Computed values

Q: What does r²SCAN+rVV10 give for the (110) surface of RuOsP4 (space group P2/m)?
A: The surface energy γ is 2.0 J m⁻².

Q: What does DFT (r2SCAN) give for the (111) surface plane of Zr₃P (space group P4₂/n)?
A: The surface energy γ is 1.9 J m⁻².

Q: What does DFT-PBEsol give for the (101̄2) surface plane of Hf₃TaWSi₃N (space group P3̄1m)?
A: The surface energy γ is 2.6 J m⁻².

Task: estimate the r²SCAN+U result for the (102) surface of Ba2SrFe2TiO8 (space group P4/mmm).
Answer: surface energy γ 1.1 J m⁻²

Q: What does DFT (r2SCAN) give for the (110) surface of NbP (space group I41md)?
A: The surface energy γ is 2.3 J m⁻².

Task: estimate the DFT (r2SCAN) result for the (110) surface plane of AlOF (space group Pnma).
Answer: surface energy γ 1.3 J m⁻²

Q: What does r²SCAN+rVV10 give for the (100) surface plane of Cs₂Cd₆Te₇ (space group P4₂nm)?
A: The surface energy γ is 0.2 J m⁻².

Q: What does DFT (r2SCAN) give for the (0001) surface plane of Pt₈Zn (space group P3̄m1)?
A: The surface energy γ is 1.5 J m⁻².

Task: estimate the DFT (r2SCAN) result for the (101̄4) surface plane of Pd₉Ti₁₂Se₈S₁₆ (space group R3̄m).
Answer: surface energy γ 0.4 J m⁻²

Task: estimate the DFT (r2SCAN) result for the (101̄) surface plane of BaCeGd₁₁Cu₃O₂₄ (space group P1) (remark: may be polar).
Answer: surface energy γ 1.0 J m⁻²

Task: estimate the DFT (r2SCAN) result for the (001) surface plane of Co₃Ni₂Ga (space group C2/m).
Answer: surface energy γ 1.7 J m⁻²

Task: estimate the DFT (r2SCAN) result for the (110) surface plane of TlCuMg₂₄Cd₆S₃₂ (space group P4̄3m).
Answer: surface energy γ 0.6 J m⁻²